When InGeTe3 [R-3] is calculated with HSE, the calculated minimum direct band gap is 1.28 eV.
When Ta3W13 [Amm2] is calculated with r²SCAN, the calculated energy band gap is 0.00 eV.
We ran r²SCAN on CsCaBi [P4/nmm] and found that its calculated energy band gap is 1.52 eV.
We ran r2SCAN+U on quadruple perovskite YMn3Al4O12 and found that its D_calc is 4.98 g/cm^3 and its energy relative to the most stable decomposition products is 3 meV/atom.